DFT results

| Crystal | Space group | Functional | Result |
|---|---|---|---|
| W₃Ru | Pm3̄n | PET-OMAD-S (machine-learned potential) | shear modulus (VRH average) 106.2 GPa; Young's modulus (Voigt–Reuss–Hill average) 284.1 GPa; single-crystal elastic constant C11 515.5 GPa; single-crystal elastic constant C12 181.3 GPa; single-crystal elastic constant C44 77.69 GPa; ν (Hill average) 0.338 |
| ordered Zr₀.₅Ti₀.₅GeO₄ | Immm | PBEsol | shear modulus (VRH average) 111.9 GPa; Young's modulus (Voigt–Reuss–Hill average) 286.9 GPa; ν (Hill average) 0.282; longitudinal wave velocity of the polycrystalline aggregate 8.254 km s⁻¹; vt (polycrystal) 4.546 km s⁻¹ |
| Sc₆BCSn₂ | Fm3̄m | PET-OMAD-S (machine-learned potential) | shear modulus (VRH average) 77.38 GPa; Young's modulus (Voigt–Reuss–Hill average) 182.2 GPa; highest phonon frequency at q = 0 for the cell used in the calculation 560.0 cm-1; alloy formation enthalpy from the Pm3̄m parent compounds Sc₃BSn and Sc₃CSn -7.217 meV atom⁻¹; ν (Hill average) 0.177; longitudinal wave velocity of the polycrystalline aggregate 6.477 km s⁻¹ |
| CdIn₂SnAs₄ | I4̄2m | PBEsol | shear modulus (VRH average) 25.19 GPa; Young's modulus (Voigt–Reuss–Hill average) 65.60 GPa; single-crystal elastic constant C11 77.11 GPa; single-crystal elastic constant C12 44.41 GPa; single-crystal elastic constant C13 44.47 GPa; single-crystal elastic constant C33 76.11 GPa |
| Hf₂ZrCN₂ | P3m1 | SevenNet-l3i5 (machine-learned potential) | shear modulus (VRH average) 129.7 GPa; Young's modulus (Voigt–Reuss–Hill average) 330.9 GPa; single-crystal elastic constant C11 428.5 GPa; single-crystal elastic constant C12 176.4 GPa; single-crystal elastic constant C13 156.7 GPa; single-crystal elastic constant C33 384.2 GPa |
| Cu₂TiSTe₂ | C2/m | PBEsol | shear modulus (VRH average) 26.55 GPa; Young's modulus (Voigt–Reuss–Hill average) 68.36 GPa; ν (Hill average) 0.288; longitudinal wave velocity of the polycrystalline aggregate 3.812 km s⁻¹; vt (polycrystal) 2.082 km s⁻¹; elastic Debye temperature θD 251.0 K |
| Ca₂In₂S₅ | P3̄m1 | PET-MAD-S 1.6+D3(BJ) (machine-learned potential) | shear modulus (VRH average) 16.88 GPa; Young's modulus (Voigt–Reuss–Hill average) 44.70 GPa; single-crystal elastic constant C11 82.91 GPa; single-crystal elastic constant C12 36.33 GPa; single-crystal elastic constant C13 23.45 GPa; single-crystal elastic constant C33 58.50 GPa |
| TiTa4 | R-3m | PET-OMAD-S (machine-learned potential) | shear modulus (VRH average) 25.67 GPa; Young's modulus (Voigt–Reuss–Hill average) 73.11 GPa; single-crystal elastic constant C11 198.2 GPa; single-crystal elastic constant C12 143.4 GPa; single-crystal elastic constant C13 139.2 GPa; single-crystal elastic constant C33 205.0 GPa |